Calculated properties

r2SCAN meta-GGA gives an As vacancy carrying 2 added H near the interface of an Al₂O₃ layer on As-terminated In₀.₅Ga₀.₅As(001) (1.1 Å inside the In₀.₅Ga₀.₅As from interface 1, where its top As-terminated (001) surface meets Al₂O₃) (remark: one site in one model; not checked against measurements) a binding energy (positive if bound) relative to 2 separate atoms of interstitial H 9.1 Å into the In0.5Ga0.5As (Fermi level at the VBM of In0.5Ga0.5As) of 2.07 eV, a binding energy (positive if bound) relative to 2 separate atoms of interstitial H 9.1 Å into the In0.5Ga0.5As (Fermi level at mid-gap of In0.5Ga0.5As) of 2.27 eV and a binding energy (positive if bound) relative to 2 separate atoms of interstitial H 9.1 Å into the In0.5Ga0.5As (Fermi level at the CBM of In0.5Ga0.5As) of 2.46 eV.